{"formula": "MFM capacitor at V = 0 (film: Pca21 ZrO2 (111), both electrodes: Re (0001))", "case": "6 cation planes thick, hcp Re strained to fit the film, abrupt single-domain model, polarization counted from cubic fluorite, at the interface that the polarization points toward", "xc": "r²SCAN+rVV10", "remark": "not checked against measurements", "areal number density of film O to electrode Re contacts [per nm²]": 15.3, "minimum d(O–Re) across the interface (film O, electrode Re) [Å]": 2.20, "mean contact distance between the film's oxygen and the electrode's rhenium atoms [Å]": 2.28, "areal number density of film Zr to electrode Re contacts [per nm²]": 37.2, "minimum d(Zr–Re) across the interface (film Zr, electrode Re) [Å]": 2.81, "mean contact distance between the film's zirconium and the electrode's rhenium atoms [Å]": 3.38}